When Gd2MnAlO6 in #148 (at 8 GPa) is calculated with PET-OMat-S (machine-learned potential), the cell volume per atom is 10.7 Å^3/atom.